At the r2SCAN+rVV10 level, acetic acid adsorbed on hydroxylated bixbyite In2O3(111), with 3.4 bridging OH per nm² (molecular adsorbate, areal density 0.56 nm⁻²) (remark: at best metastable, as a reacted form is lower in r2SCAN+rVV10) shows a shortest bond from adsorbate O to surface In of 2.12 Å, a shortest bond from adsorbate C to surface O of 1.46 Å, a shortest hydrogen bond (O-H···O, from the adsorbate's H to the acceptor) of 1.97 Å, a largest change in C-O bond length on adsorption of 0.134 Å, a largest change in C-C bond length on adsorption of 0.023 Å and a largest change in O-H bond length on adsorption of 0.014 Å.